Simulation summary

When a neutral O vacancy (5-fold site) in LaYAl2O6 (R32) (40-atom cell, from the pure elements) is calculated with SevenNet-0 (machine-learned potential), the energy of formation is 7.52 eV.
We ran PET-OMAD-S (machine-learned potential) on the θ-CuAl2(100) surface (I4/mcm, No. 140) (5.9 Å film) and found that its surface formation energy is 1.43 J m⁻².